formula; case; theory; remark; binding energy (positive if bound) relative to interstitial F 4.8 Å into the amorphous SiO2 (Fermi level at the VBM of amorphous La2O3) [eV]
near-interfacial V_O defect with one F atom added, a-La2O3 on a-SiO2; 0.5 Å from interface 1 on the amorphous La2O3 side; r2SCAN; "one site in one model; a nearby site is lower; a lower state of another sort isn't counted; a lower structure may be missing; not checked against measurements"; 4.64